DFT results

According to PBEsol on r2SCAN+rVV10 geometries, Ge-doped rock-salt MgO (1 Ge replacing Mg, 1 Mg vacancy, 16 formula units) (lowest-energy configuration found, zero stress, space group I4/mmm, pseudocubic axes with a ≤ b ≤ c) (remark: not checked against measurements) has a ⟨Z*_aa⟩ of Mg of 1.97 e, a mean Born effective charge Z*_bb of Mg of 1.97 e, a mean magnesium Born dynamical charge along c of 1.98 e, a ⟨Z*_aa⟩ of Ge of 3.81 e, a mean Born effective charge Z*_bb of Ge of 3.81 e and a mean germanium Born dynamical charge along c of 3.20 e.